| Crystal | Symmetry | System | Method | Remark | Initial-state C 1s binding-energy shift from the perfect crystal (mean over 4 atoms 2.0 Å from the defect's centre) [eV] | Initial-state C 1s binding-energy shift from the perfect crystal (mean over 5 atoms 3.6 Å from the defect's centre) [eV] |
|---|---|---|---|---|---|---|
| 4H-SiC | P6₃mc, no. 186 | Ni interstitial defect, polytype 4H, total charge Q = 0 | r²SCAN | such values missed their lab check | 0.43 | 0.03 |